Simulation summary

compound, case, method, remark, density of states N(E) averaged over approximately EF ± 0.4 eV [states/eV per atom]
A15 Nb3In, "Ta(Nb), 1 in 24", r2SCAN+SOC, "doubtful: the cells may differ in a second way, such as a distortion that only some of them made, so their differences needn't come from the stated change", 1.165